Computed values

## Ag₂Ga₂Pr [I4/mmm]
BEEF-vdW results
N(E) within ~0.2 eV of EF: 3.290 states/eV per atom
spin polarisation in the vicinity of the Fermi level: 78.34 %
maximum local spin moment: 2.180 μB

## ScTe₂ [Immm]
r²SCAN results
average volume per atom: 27.6 Å3/atom